Crystal & Symmetry & Case & Method & Result \\
\hline
Ag₂Au₅(001) surface & C2/c & slab thickness = 3.7 Å & DFT (r2SCAN) & density of states within about 0.2 eV of the Fermi level 0.343 states/eV per atom \\
NpSeO₅ & - & ultrathin sheet & DFT (r2SCAN) & largest spin moment on one atom 1.128 μB \\